First-principles data

| Formula | Symmetry | Theory | Enthalpy of formation [eV/atom] |
|---|---|---|---|
| Sm$_2$LaK$_3$S$_6$ | C2/m, #12 | r2SCAN+rVV10 | -2.2 |
| body-centered cubic Pd | - | r2SCAN | 0.1 |
| Mn$_2$NiCl$_6$ | C2/m, #12 | r2SCAN+U+rVV10 | -1.4 |
| GdCsSe$_2$ | R$\bar{3}$m, #166 | r2SCAN+rVV10 | -2.0 |